Relaxed structures from a DFT study of interstitial Cu near the interface of amorphous HfO2 on amorphous In3GaZn2O8

They can include metastable forms and reference structures, such as a clean host or a free molecule. Learned potentials proposed many of the starting structures, and made any amorphous part.

A periodic cell (CuGa10Hf40In30O160Zn20, charge +3), relaxed in r2SCAN:
261
Lattice="11 0 0 0 11 0 0 0 26.6804" pbc="T T T"
In 1.653 9.337 0.224
O 4.723 5.623 0.305
Zn 7.043 2.956 0.399
O 5.021 10.977 0.531
O 3.39 8.219 0.641
Ga 0.828 4.105 0.714
O 10.546 5.438 0.949
In 9.719 1.76 0.961
O 0.289 7.857 1.126
Zn 4.772 1.763 1.235
O 7.129 4.812 1.312
O 7.502 9.714 1.429
O 8.759 7.298 1.592
Zn 6.937 7.811 1.684
In 9.654 9.403 1.769
O 0.584 2.683 1.936
O 2.022 5.106 1.875
O 0.698 10.243 1.913
In 3.686 6.499 2.01
In 4.657 9.535 1.962
In 1.752 0.998 2.305
O 6.478 2.298 2.333
Zn 7.209 0.377 2.373
In 8.898 5.269 2.354
Ga 0.728 6.462 2.362
O 9.235 0.409 2.5
O 3.502 2.155 2.609
Zn 5.953 4.115 2.718
O 5.316 7.663 2.744
O 9.143 3.193 2.753
O 3.052 10.411 3.045
O 2.128 7.357 3.189
Zn 2.99 3.881 3.324
O 4.58 5.088 3.47
O 5.729 10.698 3.516
O 10.51 5.944 3.661
In 1.469 9.186 3.756
O 10.231 9.075 3.872
Zn 4.202 0.781 4
Zn 7.815 2.449 3.987
In 10.957 3.431 4.029
O 7.806 5.596 4.181
O 0.661 1.28 4.271
In 9.903 0.103 4.555
In 5.69 6.643 4.713
In 9.206 7.363 4.685
O 7.248 8.133 4.716
O 1.804 4.046 4.773
O 7.95 0.69 4.915
In 6.599 9.943 5.343
O 3.445 1.374 5.582
O 6.96 3.104 5.624
O 9.693 3.622 5.623
O 3.771 6.955 5.661
O 1.788 9.305 5.789
Ga 8.005 4.66 5.854
In 1.497 1.106 6.295
In 2.564 5.299 6.271
O 4.695 9.738 6.311
O 6.287 5.551 6.364
O 10.613 0.034 6.525
O 9.828 7.961 6.551
Ga 3.309 8.497 6.563
Zn 5.445 3.586 6.903
Ga 4.225 0.416 6.997
In 7.578 1.447 6.972
Zn 0.269 9.154 7.027
O 7.433 10.363 7.198
O 5.536 1.591 7.439
O 8.798 5.326 7.407
O 3.799 4.283 7.525
O 0.944 5.548 7.477
In 10.53 3.975 7.677
O 2.679 0.26 7.936
O 0.815 2.256 7.935
Ga 9.11 7.052 7.952
O 9.044 2.335 8.068
Zn 6.325 6.062 8.203
O 2.8 8.091 8.277
In 10.255 0.58 8.586
O 7.501 7.56 8.741
O 6.311 4.087 8.787
O 0.449 9.771 8.873
Zn 1.43 6.721 9.002
In 6.994 9.67 9.1
O 10.382 7.03 9.287
Zn 2.08 1.947 9.395
Zn 5.403 1.321 9.479
In 4.288 4.463 9.595
In 2.582 9.778 9.568
O 4.953 10.386 9.576
O 7.274 1.224 9.694
O 9.013 10.037 9.736
In 7.986 3.369 9.771
O 10.015 4.247 9.795
O 3.952 2.441 9.886
O 5.256 6.42 9.854
O 2.622 5.666 10.247
Ga 10.471 8.803 10.277
O 10.405 1.207 10.532
O 1.303 8.042 10.717
O 2.289 0.458 10.767
Ga 9.782 5.913 10.788
In 6.992 7.069 11.031
In 3.753 7.197 11.134
O 1.637 2.968 11.204
O 7.987 5.262 11.168
O 6.619 9.094 11.165
In 8.494 0.572 11.259
O 9.147 7.666 11.346
In 10.587 3.041 11.594
O 3.521 9.161 11.604
Ga 5.13 10.126 11.571
O 8.479 2.695 11.781
Zn 0.733 0.39 11.858
In 3.55 1.918 11.945
O 4.055 4.087 12.076
In 2.02 4.8 12.114
O 10.78 9.704 12.098
O 5.428 0.887 12.223
O 10.856 5.245 12.183
O 5.388 6.782 12.568
In 1.337 8.371 12.803
Zn 8.066 4.226 12.908
O 8.037 10.69 13.037
In 9.118 8.801 13.121
O 10.829 1.53 13.171
O 2.591 6.615 13.199
Ga 4.993 5.104 13.251
O 2.64 1.01 13.615
O 5.198 9.85 13.682
O 6.41 4.11 13.794
O 10.71 7.518 13.89
O 1.244 3.957 13.97
Zn 5.864 8.05 14.038
O 7.715 7.699 14.087
Hf 6.375 0.398 14.214
O 9.2 4.617 14.424
Hf 10.978 5.604 14.381
Zn 3.391 10.368 14.373
Zn 9.799 0.753 14.687
Hf 1.203 2.06 14.691
O 2.232 8.785 14.715
O 4.34 5.299 14.999
O 5.229 1.938 15.087
Hf 3.168 6.983 15.327
O 8.112 0.399 15.396
O 0.523 10.997 15.402
Zn 8.293 6.719 15.575
O 10.447 2.453 15.684
O 4.896 7.996 15.732
Hf 5.85 3.902 15.753
O 1.506 5.934 15.838
O 2.501 2.39 16.235
O 5.866 10.744 16.189
O 10.008 5.956 16.28
O 7.51 2.791 16.366
Hf 9.255 3.877 16.435
O 7.005 5.421 16.41
O 3.166 10.685 16.365
Hf 1.356 9.749 16.651
Hf 4.362 1.222 16.807
O 7.655 7.937 17.074
Hf 7.847 0.91 17.302
O 2.538 7.808 17.319
O 10.846 8.275 17.339
Hf 5.861 8.953 17.276
O 4.699 3.462 17.373
O 0.162 4.124 17.609
Hf 0.638 6.389 17.642
O 9.572 10.672 17.653
Hf 2.03 3.304 17.921
O 5.96 1.288 18.266
O 9.255 2.049 18.291
O 8.658 4.622 18.26
Hf 9.098 8.803 18.314
Hf 7.093 5.993 18.376
O 5.315 7.296 18.413
O 7.295 10.068 18.512
O 1.388 10.609 18.512
O 3.393 1.873 18.67
O 2.217 5.189 18.73
O 4.634 9.786 18.777
O 0.902 2.093 19.083
Hf 3.519 8.062 19.169
Hf 10.52 0.516 19.272
Hf 5.222 2.979 19.383
Hf 10.095 3.651 19.433
O 6.157 4.723 19.515
O 10.708 5.867 19.535
O 8.376 7.168 19.472
O 1.483 7.711 19.776
O 10.145 9.383 19.95
Hf 2.605 0.573 20.052
Hf 6.232 10.984 20.13
O 6.821 2.214 20.434
Hf 1.556 5.765 20.642
O 3.684 6.634 20.613
O 4.562 1.066 20.741
O 9.91 1.935 20.72
O 8.804 4.486 20.82
O 2.956 9.604 20.781
O 0.749 0.117 21.015
O 0.567 3.979 21.026
O 4.318 3.722 21.108
Hf 9.349 6.371 21.121
O 7.984 10.882 21.051
Hf 0.75 9.034 21.232
O 2.333 1.932 21.624
O 5.833 9.608 21.675
Hf 7.406 3.46 21.826
O 0.15 6.952 21.936
Hf 0.387 2.131 22.047
O 8.01 7.641 22.015
Hf 4.427 5.544 22.137
O 6.448 5.226 22.383
Hf 7.995 9.591 22.5
Hf 4.105 2.204 22.597
O 2.328 5.643 22.552
Hf 4.018 9.26 22.601
O 10.104 9.365 22.743
O 1.999 8.549 22.886
O 6.166 2.301 23.128
O 4.016 0.17 23.169
O 8.804 2.708 23.166
O 8.955 5.53 23.155
O 4.745 7.379 23.259
O 4.146 4.109 23.605
O 0.597 0.651 23.715
Hf 7.328 6.624 23.691
O 0.37 3.221 23.805
Hf 1.365 6.855 23.828
O 8.545 10.911 24.174
O 7.235 8.621 24.275
Hf 7.516 1.69 24.503
Hf 9.678 4.169 24.513
O 3.186 2.021 24.571
Hf 10.449 10.196 24.567
O 3.825 9.305 24.819
O 6.113 0.205 24.909
O 10.866 5.928 24.938
O 5.778 5.956 24.922
O 2.843 6.26 25.16
O 0.558 8.492 25.232
Hf 4.101 0.274 25.258
Hf 1.126 1.867 25.279
O 7.96 3.472 25.413
Hf 3.854 4.192 25.531
Hf 4.439 7.506 25.479
O 8.219 6.17 25.661
Hf 7.229 9.86 26.008
O 10.782 0.517 26.166
O 10.565 3.134 26.209
O 2.127 3.536 26.247
O 9.236 9.117 26.159
O 2.358 0.34 26.44
O 5.157 2.881 26.366
Hf 9.991 7.122 26.359
Cu 6.552 5.649 26.487
O 7.891 1.122 26.624
O 6.001 8.294 26.602

A periodic cell (CuGa10Hf40In30O160Zn20, charge +1), relaxed in r2SCAN:
261
Lattice="11 0 0 0 11 0 0 0 26.6804" pbc="T T T"
In 1.653 9.326 0.24
O 4.352 5.728 0.333
Zn 7.043 3.031 0.393
O 5.049 10.975 0.543
Ga 0.848 4.104 0.71
O 3.375 8.263 0.701
O 10.537 5.428 0.921
In 9.739 1.755 0.963
Zn 4.795 1.757 1.227
O 0.314 7.856 1.159
O 7.107 4.714 1.447
O 7.474 9.662 1.434
Zn 6.911 7.644 1.526
O 8.778 7.277 1.594
In 9.624 9.365 1.769
O 0.59 2.639 1.899
In 4.719 9.491 1.949
O 0.67 10.243 1.922
O 1.931 5.05 1.998
In 1.814 0.97 2.135
In 3.625 6.497 2.081
Zn 7.19 0.349 2.326
O 6.448 2.234 2.39
In 8.888 5.244 2.359
Ga 0.693 6.457 2.385
O 9.211 0.386 2.483
O 3.509 2.154 2.598
Zn 5.869 4.062 2.74
O 5.349 7.608 2.749
O 9.176 3.165 2.797
O 3.071 10.397 2.999
O 2.087 7.332 3.271
Zn 2.951 3.846 3.353
O 4.538 5.052 3.546
O 5.736 10.665 3.535
O 10.491 5.92 3.679
In 1.473 9.211 3.726
O 10.225 9.071 3.883
Zn 4.195 0.763 3.958
Zn 7.779 2.415 3.951
In 10.965 3.405 4.021
O 0.675 1.274 4.25
O 7.839 5.619 4.226
In 9.92 0.112 4.518
In 5.718 6.618 4.704
In 9.203 7.363 4.685
O 7.248 8.111 4.842
O 7.97 0.681 4.929
O 1.802 3.956 4.855
In 6.605 9.947 5.348
O 3.467 1.373 5.557
O 6.987 3.099 5.622
O 9.733 3.646 5.656
O 3.796 6.948 5.686
O 1.805 9.312 5.772
Ga 8.036 4.652 5.857
In 1.504 1.165 6.254
In 2.58 5.296 6.261
O 4.704 9.742 6.34
O 6.282 5.516 6.376
O 10.625 0.056 6.513
Ga 3.316 8.5 6.549
O 9.856 7.955 6.555
Zn 5.459 3.597 6.888
Ga 4.229 0.432 6.975
In 7.597 1.451 6.95
Zn 0.28 9.18 6.997
O 7.437 10.375 7.213
O 5.548 1.597 7.437
O 8.786 5.33 7.438
O 3.797 4.261 7.527
O 0.969 5.559 7.486
In 10.544 3.992 7.674
O 2.684 0.301 7.929
O 0.82 2.27 7.933
Ga 9.118 7.063 7.949
O 9.044 2.337 8.08
Zn 6.35 6.062 8.197
O 2.815 8.105 8.277
In 10.276 0.59 8.57
O 6.315 4.087 8.805
O 7.51 7.57 8.751
O 0.461 9.776 8.863
Zn 1.445 6.739 8.994
In 7.001 9.688 9.105
O 10.388 7.035 9.29
Zn 2.103 1.947 9.372
Zn 5.408 1.329 9.461
In 2.599 9.797 9.547
In 4.295 4.471 9.583
O 4.948 10.395 9.592
O 7.273 1.214 9.716
O 9.027 10.04 9.739
In 7.996 3.365 9.766
O 10.025 4.25 9.799
O 5.265 6.43 9.85
O 3.963 2.449 9.893
O 2.633 5.672 10.246
Ga 10.484 8.81 10.267
O 10.416 1.214 10.523
O 1.312 8.047 10.71
O 2.299 0.464 10.76
Ga 9.788 5.918 10.784
In 7.001 7.077 11.024
In 3.762 7.206 11.129
O 1.645 2.974 11.201
O 7.994 5.267 11.171
O 6.621 9.102 11.169
In 8.515 0.573 11.261
O 9.152 7.672 11.345
In 10.596 3.046 11.592
O 3.524 9.166 11.612
Ga 5.132 10.136 11.576
O 8.488 2.7 11.779
Zn 0.744 0.397 11.851
In 3.553 1.926 11.944
O 4.059 4.092 12.084
In 2.028 4.806 12.113
O 10.79 9.71 12.09
O 5.427 0.895 12.236
O 10.867 5.256 12.178
O 5.397 6.788 12.568
In 1.352 8.38 12.794
Zn 8.058 4.227 12.906
O 8.05 10.696 13.041
In 9.128 8.806 13.117
O 10.827 1.526 13.162
O 2.597 6.618 13.19
Ga 4.995 5.113 13.257
O 2.632 1.008 13.602
O 5.206 9.856 13.687
O 6.406 4.109 13.8
O 10.72 7.529 13.879
O 1.242 3.955 13.966
Zn 5.87 8.055 14.044
O 7.723 7.706 14.083
Hf 6.373 0.41 14.224
O 9.213 4.609 14.405
Hf 10.983 5.615 14.375
Zn 3.396 10.379 14.375
Zn 9.8 0.738 14.685
Hf 1.197 2.057 14.691
O 2.243 8.788 14.702
O 4.332 5.307 14.998
O 5.22 1.94 15.09
Hf 3.169 6.998 15.335
O 8.107 0.413 15.396
O 0.522 10.982 15.389
Zn 8.29 6.733 15.583
O 10.441 2.435 15.672
O 4.901 8.006 15.734
Hf 5.836 3.906 15.767
O 1.503 5.949 15.826
O 2.489 2.377 16.229
O 5.868 10.756 16.194
O 10.006 5.965 16.255
O 7.503 2.803 16.354
Hf 9.259 3.877 16.415
O 6.977 5.446 16.39
O 3.165 10.691 16.355
Hf 1.361 9.748 16.66
Hf 4.365 1.223 16.828
O 7.654 7.952 17.072
Hf 7.84 0.921 17.309
O 2.538 7.821 17.311
O 10.838 8.282 17.337
Hf 5.851 8.967 17.293
O 4.663 3.447 17.361
O 0.17 4.128 17.573
Hf 0.632 6.391 17.646
O 9.561 10.682 17.644
Hf 2.044 3.308 17.916
O 8.662 4.647 18.21
O 5.97 1.304 18.278
O 9.248 2.066 18.269
Hf 9.093 8.815 18.323
Hf 7.096 6.009 18.362
O 5.315 7.316 18.415
O 7.292 10.077 18.529
O 1.386 10.62 18.498
O 3.39 1.862 18.675
O 2.21 5.201 18.706
O 4.614 9.803 18.755
O 0.898 2.11 19.059
Hf 3.514 8.064 19.194
Hf 10.529 0.529 19.258
Hf 5.216 2.99 19.419
Hf 10.097 3.663 19.413
O 6.107 4.742 19.426
O 10.693 5.862 19.508
O 8.363 7.186 19.485
O 1.468 7.718 19.752
O 10.128 9.424 19.939
Hf 2.621 0.566 20.073
Hf 6.24 10.994 20.166
O 6.813 2.26 20.473
Hf 1.541 5.771 20.631
O 3.669 6.624 20.615
O 9.915 1.936 20.697
O 8.757 4.474 20.729
O 4.565 1.065 20.751
O 2.96 9.596 20.764
O 0.75 0.118 21
O 0.549 3.982 21.006
O 4.29 3.721 21.113
Hf 9.306 6.348 21.142
O 7.965 10.899 21.111
Hf 0.727 9.038 21.229
O 2.33 1.916 21.636
O 5.823 9.581 21.639
Hf 7.455 3.476 21.893
O 0.114 6.966 21.891
Hf 0.378 2.125 22.052
O 8.005 7.609 22.07
Hf 4.4 5.536 22.195
O 6.416 5.195 22.361
O 2.285 5.645 22.521
Hf 7.97 9.56 22.534
Hf 4.104 2.2 22.638
Hf 4.016 9.235 22.623
O 10.09 9.371 22.743
O 1.975 8.592 22.858
O 8.875 5.398 23.066
O 4.089 0.146 23.173
O 6.174 2.324 23.163
O 8.849 2.644 23.183
O 4.755 7.388 23.228
O 4.075 4.085 23.624
O 0.573 0.665 23.705
O 0.396 3.236 23.785
Hf 7.247 6.589 23.767
Hf 1.359 6.879 23.805
O 8.525 10.894 24.206
O 7.16 8.632 24.279
Hf 7.526 1.703 24.534
Hf 9.7 4.203 24.502
O 3.141 1.911 24.55
Hf 10.436 10.21 24.581
O 3.794 9.272 24.839
O 6.11 0.231 24.935
O 10.931 5.898 24.895
O 5.695 5.857 24.951
O 2.788 6.338 25.063
O 0.546 8.499 25.233
Hf 4.099 0.22 25.278
Hf 1.146 1.905 25.26
O 7.984 3.515 25.393
O 8.421 6.341 25.447
Hf 4.441 7.42 25.542
Hf 3.945 4.294 25.607
Hf 7.223 9.861 26.013
O 10.811 0.525 26.157
O 10.583 3.136 26.193
O 2.171 3.57 26.239
O 9.244 9.144 26.175
Hf 10.048 7.121 26.311
O 5.162 2.883 26.379
Cu 6.796 5.647 26.54
O 2.376 0.374 26.551
O 7.894 1.172 26.648
O 5.954 8.358 26.603

A periodic cell (CuGa10Hf40In30O160Zn20, charge +3), relaxed in HSE06:
261
Lattice="11 0 0 0 11 0 0 0 26.6804" pbc="T T T"
In 1.643 9.338 0.228
O 4.743 5.656 0.289
Zn 7.047 2.978 0.404
O 4.902 0.022 0.575
O 3.391 8.242 0.629
Ga 0.833 4.102 0.719
In 9.736 1.764 0.965
O 10.558 5.45 0.952
O 0.276 7.884 1.129
Zn 4.736 1.814 1.259
O 7.149 4.853 1.296
O 7.519 9.739 1.39
O 8.754 7.32 1.596
Zn 6.931 7.861 1.691
In 9.661 9.421 1.767
O 2.032 5.131 1.852
O 0.713 10.268 1.92
O 0.583 2.691 1.955
In 3.693 6.529 1.986
In 4.612 9.571 1.989
Zn 7.195 0.398 2.323
Ga 0.729 6.473 2.346
In 1.712 1.019 2.44
O 6.467 2.328 2.354
In 8.906 5.291 2.354
O 9.238 0.42 2.503
O 3.47 2.167 2.651
Zn 5.966 4.165 2.688
O 5.298 7.708 2.74
O 9.151 3.223 2.771
O 3.028 10.423 3.099
O 2.13 7.379 3.152
Zn 2.985 3.93 3.309
O 4.587 5.13 3.441
O 5.729 10.718 3.516
O 10.507 5.985 3.647
In 1.455 9.172 3.763
O 10.222 9.096 3.871
Zn 4.204 0.802 4.024
Zn 7.806 2.452 3.984
In 10.946 3.467 4.049
O 7.825 5.617 4.185
O 0.624 1.313 4.322
In 9.886 0.109 4.564
In 5.668 6.662 4.718
In 9.186 7.382 4.671
O 7.227 8.145 4.716
O 1.793 4.101 4.753
O 7.949 0.695 4.923
In 6.586 9.953 5.339
O 3.413 1.34 5.613
O 6.975 3.113 5.635
O 9.705 3.662 5.64
O 3.754 6.952 5.67
O 1.767 9.28 5.786
Ga 8.006 4.673 5.855
In 1.484 1.07 6.333
In 2.552 5.296 6.284
O 6.289 5.568 6.346
O 4.684 9.733 6.305
O 10.602 0.02 6.529
O 9.816 7.925 6.541
Ga 3.294 8.497 6.565
Zn 5.454 3.588 6.913
Ga 4.22 0.397 7.023
In 7.568 1.448 6.97
Zn 0.243 9.14 7.025
O 7.406 10.373 7.193
O 5.53 1.587 7.425
O 8.777 5.307 7.43
O 3.812 4.311 7.522
O 0.948 5.515 7.501
In 10.522 3.961 7.685
O 0.808 2.239 7.942
O 2.674 0.229 7.956
Ga 9.109 7.029 7.953
O 9.046 2.311 8.054
Zn 6.327 6.05 8.197
O 2.776 8.098 8.275
In 10.238 0.572 8.593
O 7.501 7.554 8.731
O 6.31 4.085 8.796
O 0.415 9.762 8.876
Zn 1.43 6.711 9.018
In 6.998 9.648 9.088
O 10.372 7.02 9.293
Zn 2.075 1.933 9.409
Zn 5.413 1.335 9.475
In 4.281 4.463 9.587
In 2.54 9.756 9.583
O 5.005 10.401 9.551
O 7.283 1.286 9.715
O 8.991 10.048 9.741
In 7.991 3.375 9.769
O 10.004 4.234 9.793
O 3.95 2.45 9.89
O 5.252 6.402 9.857
O 2.633 5.668 10.268
Ga 10.452 8.799 10.284
O 10.395 1.196 10.535
O 1.279 8.052 10.726
O 2.286 0.442 10.773
Ga 9.779 5.904 10.791
In 6.985 7.052 11.012
O 6.608 9.061 11.148
O 1.631 2.964 11.204
O 7.989 5.266 11.166
In 3.774 7.176 11.159
In 8.482 0.592 11.256
O 9.139 7.662 11.34
O 3.545 9.143 11.537
Ga 5.138 10.121 11.535
In 10.591 3.03 11.586
O 8.5 2.707 11.78
Zn 0.721 0.381 11.862
In 3.549 1.91 11.939
O 4.04 4.072 12.096
In 2.021 4.787 12.117
O 10.771 9.69 12.112
O 5.415 0.872 12.208
O 10.86 5.231 12.175
O 5.4 6.757 12.57
In 1.304 8.332 12.807
Zn 8.059 4.218 12.912
O 8.021 10.686 13.011
In 9.102 8.798 13.103
O 10.841 1.535 13.175
O 2.602 6.614 13.183
Ga 4.983 5.089 13.261
O 2.65 1.019 13.609
O 5.189 9.848 13.67
O 6.401 4.098 13.795
O 10.689 7.494 13.876
O 1.252 3.961 13.967
Zn 5.864 8.051 14.026
O 7.722 7.744 14.12
Hf 6.375 0.384 14.203
O 9.194 4.618 14.429
Hf 10.972 5.588 14.378
Zn 3.384 10.363 14.368
Zn 9.814 0.771 14.708
Hf 1.216 2.059 14.687
O 2.22 8.776 14.698
O 4.345 5.299 15.007
O 5.243 1.926 15.089
Hf 3.169 6.984 15.326
O 0.539 0.009 15.414
O 8.114 0.403 15.381
Zn 8.295 6.717 15.578
O 10.463 2.47 15.678
O 4.895 7.993 15.726
Hf 5.86 3.891 15.754
O 1.503 5.941 15.828
O 2.506 2.383 16.238
O 5.877 10.738 16.188
O 10.015 5.944 16.278
O 7.516 2.783 16.371
Hf 9.256 3.873 16.443
O 7.018 5.405 16.414
O 3.174 10.679 16.362
Hf 1.366 9.749 16.654
Hf 4.37 1.219 16.806
O 7.658 7.92 17.093
Hf 7.848 0.899 17.293
O 2.542 7.805 17.313
O 10.849 8.268 17.343
Hf 5.865 8.944 17.274
O 4.713 3.435 17.366
O 0.165 4.119 17.615
Hf 0.636 6.377 17.634
O 9.568 10.665 17.656
Hf 2.028 3.293 17.922
O 5.967 1.275 18.271
O 9.265 2.04 18.282
O 8.67 4.619 18.264
Hf 9.104 8.798 18.321
Hf 7.103 5.989 18.375
O 5.322 7.289 18.409
O 7.296 10.058 18.504
O 1.391 10.609 18.509
O 3.4 1.873 18.671
O 2.214 5.18 18.72
O 4.644 9.766 18.776
O 0.911 2.087 19.088
Hf 3.526 8.047 19.166
Hf 10.526 0.512 19.268
Hf 5.232 2.967 19.384
Hf 10.1 3.642 19.435
O 6.156 4.712 19.491
O 10.717 5.861 19.538
O 8.389 7.16 19.477
O 1.495 7.704 19.777
O 10.158 9.388 19.946
Hf 2.608 0.573 20.052
Hf 6.23 10.969 20.125
O 6.818 2.206 20.448
Hf 1.562 5.76 20.637
O 3.685 6.613 20.603
O 4.564 1.054 20.736
O 9.923 1.927 20.716
O 8.806 4.471 20.82
O 2.959 9.598 20.777
O 0.76 0.115 21.008
O 0.572 3.974 21.021
O 7.982 10.866 21.039
O 4.342 3.709 21.114
Hf 9.361 6.353 21.116
Hf 0.763 9.03 21.226
O 2.345 1.924 21.63
O 5.841 9.597 21.673
Hf 7.413 3.447 21.837
O 0.16 6.95 21.932
Hf 0.4 2.125 22.042
O 8.032 7.628 22.013
Hf 4.431 5.537 22.138
O 6.457 5.219 22.379
O 2.333 5.643 22.546
Hf 8.013 9.579 22.486
Hf 4.121 2.198 22.598
Hf 4.031 9.255 22.598
O 10.112 9.367 22.742
O 2.005 8.546 22.882
O 6.181 2.291 23.148
O 4.038 0.17 23.171
O 8.81 2.695 23.176
O 8.963 5.514 23.151
O 4.746 7.369 23.245
O 4.158 4.107 23.604
O 0.586 0.657 23.705
Hf 7.343 6.609 23.677
O 0.376 3.212 23.803
Hf 1.369 6.855 23.821
O 8.54 10.893 24.184
O 7.25 8.606 24.252
Hf 7.53 1.689 24.523
Hf 9.694 4.161 24.511
O 3.213 2.029 24.582
Hf 10.461 10.195 24.564
O 3.867 9.294 24.788
O 10.866 5.932 24.935
O 5.797 5.964 24.921
O 6.128 0.213 24.975
O 2.852 6.254 25.152
O 0.565 8.487 25.231
Hf 4.097 0.261 25.254
Hf 1.131 1.855 25.276
O 7.969 3.484 25.404
Hf 3.844 4.195 25.524
Hf 4.448 7.504 25.468
O 8.214 6.183 25.66
Hf 7.263 9.823 25.967
O 9.259 9.111 26.149
O 10.754 0.532 26.153
O 10.577 3.138 26.218
O 2.305 0.267 26.3
O 2.131 3.519 26.257
O 5.154 2.944 26.415
Hf 9.994 7.123 26.359
Cu 6.56 5.667 26.472
O 6.017 8.296 26.578
O 7.906 1.171 26.652
